Ba3V4O13 in C2/c, no. 15, H substituting for O (site 1 of 7), 1 in 26
functional: HSE06
ΔE_sub: 4.81 eV

MgZr6Bi2 in P31m, neutral Mg-on-Zr antisite (12-fold site), 27-atom cell, from the pure elements
functional: HSE06
remark: doubtful: it includes the strain energy of another functional's geometry
energy of formation: 0.43 eV

FePdNi in I4mm, no. 107
functional: PBEsol
minimum optical phonon frequency ω_min at the Γ point (imaginary modes negative): 143.0 1/cm

BaUSi2O8 in Cmcm, no. 63, neutral native O interstitial, 24-atom cell, from the pure elements
functional: HSE06
remark: doubtful: it includes the strain energy of another functional's geometry
energy of formation: 3.79 eV

Mo4BSi in P4/mcc, no. 124
functional: HSE12s
calculated bandgap: 0.00 eV

La2Au4GaSi3 in P-4m2, no. 115, neutral La-on-Au antisite (site 1 of 3), 30-atom cell
functional: optB86b-vdW
electronic DOS in a window of about ±0.4 eV centered on the Fermi energy: 0.385 states/eV per atom

LuCu2O4 in I41/a, Hg substituting for Cu, 1 in 8
functional: PBEsol
ΔE_sub: 1.53 eV

AcOBr in P4/nmm, (100) surface, 6.4 Å film
functional: HSE06
conduction band minimum below the vacuum level: 1.51 eV

Sc2Pd3Al in P-3m1
functional: HSE06
calculated bandgap: 0.00 eV

BaGaSnH in P3m1, no. 156, (11-20)-oriented surface, 11.3 Å film
functional: HSE06
calculated bandgap: 0.76 eV

BaCdO2 in Pnma, no. 62
functional: r2SCAN
enthalpy of formation: -2.08 eV per atom

In3GaN4 in P3m1, Si substituting for N (site 2 of 4), 1 in 16
functional: r2SCAN
ΔE_sub: 3.78 eV

K2LiScCl6 in I4/m
functional: HSE06
cell volume per atom: 25.2 Å^3/atom

Y3Sc2InN6 in P-3m1
functional: r2SCAN+D3(BJ)-ATM
calculated largest spacing between adjacent energy levels near the Fermi level: 0.844 eV
calculated E_LUMO − E_HOMO: 0.844 eV

HfTiMoNi in P4mm, no. 99, neutral vacancy on the Ni sublattice, 32-atom cell
functional: PBEsol
electronic DOS in a window of about ±0.4 eV centered on the Fermi energy: 0.895 states/eV per atom

CoI3 in R-3, no. 148
functional: TM
average electron effective mass: 2.08 m_0

Rh2PtAl in I-4m2, no. 119
functional: SCAN+rVV10
electronic DOS in a window of about ±0.4 eV centered on the Fermi energy: 0.922 states/eV per atom

BeCd4Te5 in I-4, no. 82, Tl substituting for Cd, 1 in 12
functional: HSE06
calculated largest spacing between adjacent energy levels near the Fermi level: 0.759 eV
calculated E_LUMO − E_HOMO: 0.283 eV
total magnetic moment per cell: 1 μ_B
largest local spin magnetic moment μ_spin: 0.175 μ_B

Au3Ag7In2 in P3m1, no. 156, Zn substituting for Ag (site 1 of 7), 1 in 28
functional: r2SCAN
lattice parameter a: 2.995 Å
unit cell dimension c: 28.31 Å
mean distance between the dopant and its 12 nearest neighbours: 2.965 Å
change in average atomic volume: -0.161 %

La2Rh4NiAs3 in C222, no. 21, Ge substituting for As (4-fold site), 1 in 9
functional: PBEsol
remark: doubtful: it relaxed to a cell whose proportions differ from the given one's by over 8%
electronic DOS in a window of about ±0.4 eV centered on the Fermi energy: 0.825 states/eV per atom
near-E_F spin polarization: -2.82 %
total magnetic moment per cell: 0.629 μ_B
largest local spin magnetic moment μ_spin: 0.143 μ_B

AlInGa4SeS5 in Cm
functional: rev-vdW-DF2
average electron effective mass: 0.18 m_0

BaGeAs in P-6m2, no. 187, (11-20)-oriented surface, 13.7 Å film
functional: r2SCAN+SOC
electronic DOS in a window of about ±0.2 eV centered on the Fermi energy: 0.226 states/eV per atom

Mo2ReSe6 in Cm, no. 8, isolated sheet, 1 layer
functional: r2SCAN+D3(BJ)
cleavage energy: 0.47 J m⁻²

ZrInSeS in R3m, no. 160, (11-20)-oriented surface, 3.6 Å film
functional: PBEsol
electronic DOS in a window of about ±0.2 eV centered on the Fermi energy: 0.425 states/eV per atom